{"formula": "In2Se3-tet/ZrSeS vdW heterojunction", "xc": "r²SCAN+rVV10 with HSE06 band edges", "remark": "this method failed a lab check: barrier for holes", "hole barrier from the lower sheet into the upper [eV]": -0.681}
{"formula": "Si0.6Zr0.4O1.71N0.19 on top of GaN", "xc": "r2SCAN", "remark": "a learned potential made the glass", "insulator density [g/cm³]": 3.388, "insulator's optical permittivity": 3.120}
{"formula": "crystalline Hf3WN4/HfO2 gate stack, with 2 interfacial O atoms per nm²", "xc": "r²SCAN with HSE06 band edges", "remark": "a learned potential made the glass; doubtful", "hole barrier [eV]": 4.083}
{"formula": "GdSi–CdZnTe2(110) interface", "xc": "r²SCAN with HSE06 band edges", "remark": "this method failed a lab check: a barrier's change between two contacts on one III–V crystal; this method failed a lab check: a barrier's change between two nitrides or other such compounds on Si or Ge; 4f levels left out", "electron barrier [eV]": 0.19, "hole barrier [eV]": 1.29}
{"formula": "NiSb on 3C-SiC(110)", "xc": "r2SCAN", "interface energy [J/m²]": 2.09}
{"formula": "Ba0.5Pb0.5Sn0.5Ti0.5O3/KNbO3 interface, pseudomorphic on Ba0.5Pb0.5Sn0.5Ti0.5O3(001)", "xc": "a dielectric-dependent hybrid+SOC", "hole barrier from the first layer into the second [eV]": 0.151, "theoretical first layer's gap [eV]": 4.089, "theoretical second layer's gap [eV]": 2.825}
{"formula": "ZrW2–GaAs(001) interface", "xc": "r2SCAN", "interface energy [J/m²]": 0.28}
{"formula": "P-1 HfZrO4(101) [baddeleyite (-101)] on Pm-3m ScF3(110)", "xc": "r²SCAN+rVV10", "work of separation [J/m²]": 1.82, "shortest distance across [Å]": 1.94, "interface dipole [eV]": -1.77}
{"formula": "HfMo2 on Si(110)", "xc": "r2SCAN", "interface energy [J/m²]": 0.16}
{"formula": "largely disordered Mo3Sr on amorphous HfO2 with 7 O/nm² between them", "xc": "r²SCAN with HSE06 band edges", "remark": "a learned potential made the glass; doubtful", "hole barrier [eV]": 4.386}
{"formula": "4H SiC(10-10) on a cubic CsPbF3(100) substrate", "xc": "r²SCAN+rVV10 with HSE06 band edges", "valence offset (film less substrate) [eV]": 0.28}
{"formula": "WTe2/TiNBr vdW heterojunction", "xc": "r²SCAN+rVV10", "remark": "unreliable, as it has next to no gap", "binding energy [meV/Å²]": 15.75, "spacing [Å]": 3.659, "interface dipole [eV]": -1.181}
{"formula": "MoSi2 on Si(111), with segregated Te", "xc": "r²SCAN with HSE06 band edges", "remark": "this method failed its lab check", "electron barrier [eV]": 0.49, "hole barrier [eV]": 0.63}
{"formula": "C15 YPt2(100) deposited on cubic LaPd3(100)", "xc": "r²SCAN+rVV10", "work of separation [J/m²]": 3.40, "shortest distance across [Å]": 2.60, "contact potential [eV]": -1.41}
{"formula": "zinc-blende ZnTe(110) on a tetragonal InGaAs2(100) [zincblende (110)] substrate, lattice match 3", "xc": "r²SCAN+rVV10 with HSE06 band edges", "remark": "this method missed its lab check", "valence offset (film less substrate) [eV]": -0.29, "conduction offset (film less substrate) [eV]": 1.18}
{"formula": "pyrite CoS2(100) deposited on orthorhombic CuTe(001)", "xc": "r²SCAN+rVV10", "work of separation [J/m²]": 0.30, "shortest distance across [Å]": 3.44, "contact potential [eV]": 0.04}
{"formula": "tetragonal ZnGeAs2(100) on a zinc-blende BeTe(100) substrate, lattice match 2", "xc": "r²SCAN+rVV10", "remark": "not checked against measurements", "valence offset (film less substrate) [eV]": 0.00, "conduction offset (film less substrate) [eV]": -1.43}
{"formula": "cubic CoO(100) on a tetragonal GeO2(110) substrate", "xc": "r²SCAN+rVV10 with HSE06 band edges", "valence offset (film less substrate) [eV]": 2.39, "conduction offset (film less substrate) [eV]": 2.25}
{"formula": "Al0.7Si0.3O0.37N0.86 on top of 4H-SiC", "xc": "r²SCAN with hybrid band edges", "remark": "a learned potential made the glass; this method failed a lab check: barrier for electrons", "electron barrier [eV]": 0.912}
{"formula": "trigonal Ti6O(0001)/orthorhombic SrCO3(100) interface", "xc": "r²SCAN+rVV10 with HSE06 band edges", "remark": "this method failed a lab check: a barrier's change between two metals on one substrate", "electron barrier [eV]": 1.55, "hole barrier [eV]": 4.85}
{"formula": "interfacial Se_As in TiN(001)/In0.5Ga0.5As(001)", "case": "at a coverage of 0.72 × 10¹⁴ atoms cm⁻²", "xc": "r2SCAN", "remark": "the Fermi level reaches a band edge; an idealized interface; this method failed its lab check on Si and Ge", "shift of the electron barrier (doped less clean) [eV]": 0.17}
{"formula": "Ag(111) on Al-ended AlB2(0001) (aluminium diboride structure)", "xc": "r²SCAN+rVV10", "work of separation [J/m²]": 2.18, "work of adhesion (at most twice the metal's surface energy) [J/m²]": 2.18, "contact angle [degrees]": 40, "spacing [Å]": 2.18}
{"formula": "orthorhombic AgCuS(010) deposited on perovskite CaSnO3(010)", "xc": "r²SCAN+rVV10", "work of separation [J/m²]": 0.93, "shortest distance across [Å]": 2.18, "interface dipole [eV]": 0.70}
{"formula": "film of Pb(111) on ZnO(11−20)", "xc": "r²SCAN+rVV10", "spacing [Å]": 2.50}